| Formula | Space group | System | Functional | Remark | Result |
|---|---|---|---|---|---|
| alpha-quartz SiO2 | P3221 | interstitial Ag, charge 0, spin 1/2, about C2 symmetry, nucleus: Si with 4 O at 1.63 to 1.71 Å and 1 Ag at 2.46 Å, 2.46 Å from the atom with the most spin | DD-PBE0 on HSE06 geometries | this charge is never the stable one; the isotropic part lacks core polarization | isotropic ²⁹Si hyperfine coupling a -234 MHz; axial ²⁹Si hyperfine coupling b (A∥ = a + 2b) -17.4 MHz |
| amorphous In-Ga-Zn-O (In:Ga:Zn = 1:2:1) | - | O atom (bonded to 2 In and 2 Zn; 3.03 Å from the defect) at an O vacancy holding one H (charge -1; as H on metal; the missing O was bonded to 3 In and 1 Ga; nearest metals Ga at 2.3 Å, In at 2.3 Å, In at 2.4 Å, In at 2.5 Å and Zn at 3.1 Å) | r²SCAN | such values missed their lab check; a learned potential made the glass; it may ionize in a larger cell; metals trap two of the electrons, and in HSE06 such forms are almost never as stable as charge +1; includes a lasting rearrangement of the glass | quadrupole coupling C_Q of ¹⁷O 2.10 MHz; field-gradient asymmetry η 0.54 |